## TiN(001)/HfO$_2$(010)/TiN(001) heterostructure with HfO$_2$ in the monoclinic phase, added O atom (bonded to 2 Hf at 1.93 to 1.97 Å with an angle of 111°; 4.1 Å into the monoclinic HfO2(010) from the electrode's outer plane) at interstitial O (4.1 Å into the monoclinic HfO2(010) from the electrode's outer plane) in a stack
r²SCAN ΔSCF results
remark: atoms' shifts narrowly missed their lab check; one small model of the interface; the stack has a lower, rebuilt form; includes a wider rearrangement of the stack; atoms move off their sites; the shift's zero is unsure by a few tenths of an eV
O 1s XPS chemical shift relative to the average binding energy 3–5.5 Å from the metal electrode in defect-free monoclinic HfO$_2$(010): -1.30 eV

## HfO$_4$Zr (space group Pc), (Sr$_{Hf}$–La$_{Zr}$) defect complex, atomically ordered alloy, global-minimum geometry for each charge state q
DFT-r2SCAN results
remark: not checked against measurements
relaxation volume of the defect with charge 0: 28.4 Å^3

## hydroxylated α-Al2O3(0001), with 15.3 bridging OH per nm², then modified (added HF: 0.7 per nm²), recoil ejection of F from the surface, primary knock-on atom F, 3.22 Å deeper than the outermost atom, 2 F–Al bonds to the slab, directed along the normal toward vacuum, 1.37 nm² cell, 0 K
r²SCAN molecular dynamics results
remark: not checked against measurements; it probably comes clear as an ion, and the cost of making it neutral is counted; from the kinematics of one elastic head-on hit from behind, so not a sputtering threshold
binary-collision lower limit on the He ion energy needed for the threshold recoil: 16.5 eV
binary-collision lower limit on the Ne ion energy needed for the threshold recoil: 9.49 eV
binary-collision lower limit on the Ar ion energy needed for the threshold recoil: 10.8 eV
binary-collision lower limit on the Kr ion energy needed for the threshold recoil: 15.7 eV
binary-collision lower limit on the Xe ion energy needed for the threshold recoil: 21.5 eV
electron energy E$_e$ required to produce the threshold recoil in a head-on elastic collision: 76.3 keV

## slab model of the antipolar orthorhombic Pbca ZrO$_2$ (010) surface (free-standing, 6 cation layers), hkl in the 10.1 × 5.3 × 5.1 Å cell setting, NH-for-O substitution at 2 per 51 Å² on each face
one-shot HSE06 on r²SCAN+rVV10 orbitals and geometries results
remark: not checked against measurements; the bare film is only metastable; sensitive to the arrangement of H
ionization potential change ΔI compared with the bare slab (bulk valence band top to vacuum level, both faces averaged): -1.20 eV

## SiO$_2$ on the {0001} faces of 4H-SiC, C atom (bonded to 1 C at 1.47 Å and 3 Si at 1.70 to 1.97 Å; bonded to the added C; 5.5 Å into the 4H-SiC from the interface at the Si face (0001) of 4H-SiC) at interstitial C (charge -2; 6.6 Å into the 4H-SiC from the interface at the Si face (0001) of 4H-SiC) in a stack
PBEsol ΔSCF on HSE06 geometries results
remark: atoms' shifts narrowly missed their lab check; one small model of the interface
C 1s BE shift (reference: mean peak position inside defect-free 4H-SiC): -2.33 eV
initial-state term of the C 1s XPS chemical shift, measured from the mean peak position within the 4H-SiC of the defect-free model: -2.12 eV
final-state term of ΔBE(C 1s) vs. avg. BE inside defect-free 4H-SiC: -0.21 eV

## amorphous InGaZnO4 (cooled at 270 K/ps), H atom (neighbours In at 1.79 Å (which has 5 O), Zn at 1.96 Å (3 O); nearest O at 2.50 and 2.74 Å) at an O vacancy holding one H (charge 0; as H on metal; the missing O was bonded to 2 In and 1 Ga; nearest metals Ga at 1.9 Å, In at 2.3 Å, Zn at 2.7 Å, In at 2.7 Å and In at 3.6 Å)
LAK on r²SCAN geometries results
remark: not checked against measurements; a learned potential made the glass; it may ionize in a larger cell; this form is never the stable one in HSE06
¹H Fermi contact hyperfine coupling: 55.3 MHz
smallest-magnitude principal value of the ¹H hyperfine tensor: 51.5 MHz
middle eigenvalue of the ¹H hyperfine matrix (ordered by magnitude): 52.1 MHz
principal ¹H hyperfine coupling constant of greatest magnitude: 62.2 MHz

## GaS (space group P63/mmc), β-GaS-type structure, in tension along [0001], other stresses relaxed
r²SCAN+rVV10 results
remark: the structure may change to another form before the highest stress
lateral strain normal to both the tensile axis and [2$\bar{1}$$\bar{1}$0] at 4.4% elongation: -0.2 %
lateral strain normal to both the tensile axis and [2$\bar{1}$$\bar{1}$0] at 5% elongation: -0.2 %
lateral strain normal to both the tensile axis and [2$\bar{1}$$\bar{1}$0] at 5.6% elongation: -0.2 %
lateral strain normal to both the tensile axis and [2$\bar{1}$$\bar{1}$0] at 6.2% elongation: -0.2 %
lateral strain normal to both the tensile axis and [2$\bar{1}$$\bar{1}$0] at 6.7% elongation: -0.2 %
lateral strain normal to both the tensile axis and [2$\bar{1}$$\bar{1}$0] at 7.5% elongation: -0.2 %

## an extra Rh atom in amorphous silicon oxycarbide with 9% C and no H, charge 0, mean over cells' lowest sites
r²SCAN+rVV10 on r²SCAN geometries results
remark: not checked against measurements; the glass is a bond-switching model
solution energy with bulk rhodium as the reference state: 2.69 eV
solution energy referenced to the isolated Rh atom: -3.10 eV

## GaP (F-43m) with a substitutional cadmium concentration of 1.5×10²¹ cm⁻³ (6.25% of the gallium sublattice), neutral dopants on a regular lattice, r2SCAN cell of the dopant-free crystal, SOC off
HSE06 on r²SCAN geometries results
remark: not checked against measurements
E$_{VBM}$ − E$_F$ of the pure host at equal hole concentration with a homogeneous compensating background charge: 0.346 eV

## defective monolayer MoS$_2$ (one top-layer V_S per 16 top S sites), etch step O2(g) → O (on 1 Mo and 1 S) + O (on 3 Mo) (O2 breaking its O-O bond), 1.40 nm² surface cell
HSE06-D3(BJ)//r²SCAN+rVV10 results
remark: not checked against measurements; a lower path may exist; a spin crossing wasn't calculated
forward barrier from the adsorbed state: 1.38 eV
transition-state energy relative to the separated reactants: -0.67 eV
backward barrier: 2.97 eV

## OsSi (space group Pm$\bar{3}$m)
DFT-r2SCAN results
remark: not checked against measurements
bulk Sharvin conductance per unit area in the [010] direction at 300 K: 0.434 ×10¹⁵ S/m²

## initially bare Si(100), with buckled dimers (p(2×2)), after adding 10.2 Cl per nm², one impact of a neutral 25 eV Xe atom, incident along the normal, on a line that passes 1.55 Å from Cl 0.7 Å below the top and 1.81 Å from Cl 1.9 Å below the top, slab at 0 K
r²SCAN molecular dynamics results
remark: one trajectory, not a mean
maximum depth d$_{max}$ of Xe below the topmost host atom (negative above it): 3.34 angstrom
minimum projectile–Cl distance along the trajectory: 2.29 angstrom
minimum projectile–Si distance along the trajectory: 2.52 angstrom
largest kinetic energy acquired by a recoiling Si atom of the target: 1.41 eV
largest kinetic energy acquired by a recoiling Cl atom of the target: 4.50 eV

## an O vacancy near the interface of SiO2 on Si0.5Ge0.5(001) strained to Si, 2.0 Å into the amorphous SiO2 from interface 1, total charge +1, reaction: among the atoms of Si-H-Si, a step that breaks Si-H and forms Si-Si and O-H
HISS + transition-state theory with a kT/h prefactor results
remark: one path at one site in one model; a more direct path may be much lower; not checked against measurements
log10 of the forward rate constant (s⁻¹) from the ZPE-corrected barrier at 125 °C: -24.2
log10 of the forward rate constant (s⁻¹) from the ZPE-corrected barrier at 400 °C: -8.8

## gas-phase formation of SnHCl and SiCl(CH$_3$)$_3$ from SnCl$_2$ and SiH(CH$_3$)$_3$ via ligand exchange
CCSD(T)//ωB97X-D3(BJ) results
remark: not checked against measurements; its basis overbinds saddles with such heavy atoms, so the barrier is probably too low
enthalpy of activation at 298 K (singlet pathway, from separated reactants): 62.6 kJ mol⁻¹

## an O vacancy near the interface of amorphous SiO2 on β-Ga2O3(-201), 1.2 Å into the β-Ga2O3 from interface 2, at a site bonded to 3 Ga + 1 Si, Fermi level at the VBM of β-Ga2O3, against O2 molecules
DFT-HSE06 results
remark: one site in one model; not checked against measurements
E^f (q = +1): 3.00 eV
E^f (q = 0): 5.83 eV

## bare Mo(110) slab, one impact of a neutral 5 eV F atom, projectile launched perpendicular to the surface, aimed to miss top-layer molybdenum by 0.87 Å and molybdenum 2.1 Å deep by 0.84 Å, 0 K substrate, depths taken from the highest host atom, negative above it
r²SCAN molecular dynamics results
remark: one trajectory, not a mean
slab kinetic energy at 39.8 fs: 2.40 eV
slab kinetic energy at 47.3 fs: 1.81 eV
slab kinetic energy at 137.6 fs: 2.06 eV
slab kinetic energy at 261.5 fs: 1.90 eV
slab kinetic energy at 396.2 fs: 2.63 eV
slab kinetic energy at 596.7 fs: 2.23 eV